1. KTlSr2Br6 (R3): LDA atomic volume 35.5 Å³ per atom
2. SrHfNb2O8 (P-3m1): r²SCAN+D3(BJ) formation energy from the elements -3.14 eV/atom
3. tetragonal Ba₂CuN₂ (I4/mmm, tetragonal): rSCAN N(E) within ~0.2 eV of E_F 0.725 states/eV per atom
4. MnAlSn (I4mm): MACE-MPA-0 (machine-learned potential) formation energy from the elements 0.07 eV/atom
5. tetragonal CsBa₂F₅ (I4/mmm, tetragonal): PET-MAD-S 1.6 (machine-learned potential) atomic volume 21.7 Å³ per atom
6. tetragonal ordered Mg₀.₅Zn₀.₅S (I4̄2d, tetragonal), at 1 GPa: PBEsol softest optical mode frequency at q = 0 (negative if unstable) 95.30 1/cm, mean electronic dielectric constant ε_∞ 5.014, zero-frequency electronic refractive index (directional average) 2.239, refractive index difference n_e − n_o 0.017
7. BaLa3Zn2 (P4mm): HSE06 Voigt–Reuss–Hill shear modulus 19.00 GPa, VRH Young's modulus 46.61 GPa, C11 57.14 GPa, C12 21.33 GPa, C13 15.25 GPa, C33 41.98 GPa
8. 2H delafossite copper aluminum dioxide: TASK computed band gap 2.67 eV
9. Mg2GeO4 (Fd-3m), +3% uniaxial strain along [001]: PET-OMAD-S (machine-learned potential) softest optical mode frequency at q = 0 (negative if unstable) 178.0 1/cm
10. Sn5SiGe2 (Cm): r²SCAN formation energy from the elements 0.09 eV/atom
11. Ge3Sb2S6 (R3m): HSE06 N(E) within ~0.4 eV of E_F 0.128 states/eV per atom
12. Nb3Mo5 (Cmmm): r²SCAN bulk resistivity at room temperature 4.7 μΩ·cm
13. rhombohedral Au₂Ag₂SnSb (R3m, rhombohedral): PBEsol softest optical mode frequency at q = 0 (negative if unstable) 26.29 1/cm, phonon-limited basal-plane resistivity at 300 K 31.21 μΩ·cm, phonon-limited electrical resistivity ρ_c at 300 K 28.18 μΩ·cm, total EPC strength λ 0.860, mean free path of electrons at 300 K 4.764 nm
14. tetragonal Mg₃Sc₂Os (P4/mmm, tetragonal): r²SCAN (remark: without LO-TO splitting) ω_max(Γ) 308 1/cm
15. hexagonal ScTiIr (P6̄2m, hexagonal): PET-OMAD-S (machine-learned potential) formation energy from the elements -0.72 eV/atom
16. tetragonal chromium disilicide (P4/mmm, tetragonal): rVV10 (remark: not the ground state) N(E) within ~0.2 eV of E_F 0.641 states/eV per atom, mean Fermi speed 3.045 10⁵ m/s, spin polarisation of the electronic states near the Fermi level -23.26 %, Voigt–Reuss–Hill shear modulus 80.33 GPa, VRH Young's modulus 201.8 GPa, C11 196.8 GPa [expt.: CrSi2 (P6222): shear modulus = 147 GPa, Young's modulus = 354.6 GPa]